Computed values

crystal, space group, functional, interband ε2 (3 eV), interband ε2 (5 eV)
Cu5Au6Sb, "P2/m, No. 10", r²SCAN, 9.3, 5.7
NaZn4Sb3, "P6_3/mmc, No. 194", r²SCAN, 22, 8.3